{"formula": "Bi2O3", "sg": "P-421c", "experimental value": "density 9.17 g/cm³ (β, metastable phase); Bi2O3 (monoclinic, P21/c): cohesive energy 3.573 eV per atom (0 K)", "xc": "r²SCAN", "ρ [g/cm³]": 8.91, "ΔE vs. competing phases [meV/atom]": 8, "cohesive energy Ec [eV/atom]": 3.89}